* Ga2InAsSb2 (Imm2), +4.5% uniaxial strain along [001], other dimensions held: PET-MAD-S 1.6 (machine-learned potential) lowest optical phonon at the zone centre (negative if imaginary) 52.34 cm⁻¹
* TaNb2Mo3 (P2/m, monoclinic): DFT-PBEsol density of states within about 0.4 eV of the Fermi level 0.713 states/eV per atom
* ringwoodite (magnesium orthosilicate): WC computed band gap 5.1 eV [measured: Mg2SiO4 (forsterite, Pnma): band gap = 7.8 eV]
* MgCd4S2Se3 (Imm2): DFT-PBEsol mean electron effective mass 0.11 electron masses
* MgScAg4 (F-43m, cubic): r2SCAN+D3(BJ)-ATM+SOC formation energy -0.1 eV per atom
* TiZrS3Se (Cm, monoclinic): r2SCAN+D3(BJ) lowest optical phonon at the zone centre (negative if imaginary) 59.27 cm⁻¹
* Hf2TaC3 (P-3m1): rev-vdW-DF2 lowest optical phonon at the zone centre (negative if imaginary) 104.0 cm⁻¹
* CrRh2 (Immm, orthorhombic), in the MoRh2 lattice: MACE-MPA-0 (machine-learned potential) lowest optical phonon at the zone centre (negative if imaginary) 83.10 cm⁻¹
* Cs2NaAuO (P4/mmm, tetragonal): WC (remark: doubtful) mean electron effective mass 0.29 electron masses
* RuCo2Ni2 (R-3m, rhombohedral), (0001) plane strained biaxially by -0.8%: SCAN+rVV10 computed band gap 0.0 eV
* ordered Si0.5Ge0.5O2 (I41/a, tetragonal): r2SCAN+rVV10 (remark: doubtful: it includes the strain energy of another functional's geometry) formation energy -2.3 eV per atom
* BaPdGe3 (I4mm, tetragonal), at a pressure of 1 GPa: DFT-HSE06 density of states within about 0.2 eV of the Fermi level 0.315 states/eV per atom
* CaAgMgSi2 (I-4m2, tetragonal): MS-PBEl volume 20 Å³ per atom
* WCoCuAl (P4mm, tetragonal): DFT-r2SCAN resistivity at 300 K 15 μΩ cm
* Na3InI2Cl4 (P-1), +3% biaxial strain in the (001) plane, other dimensions held: DFT-HSE06 computed smallest direct gap 3.081 eV, energy relative to the unstrained cell 5.671 meV/atom, mean in-plane stress, positive in tension 0.919 GPa
* zinc-blende indium phosphide, uniaxial ε_[110] = +2.4%, ε_⊥ = 0: DFT-HSE06 computed band gap 1.2 eV [measured: unstrained InP (zincblende, F-43m): band gap = 1.42 eV (direct)]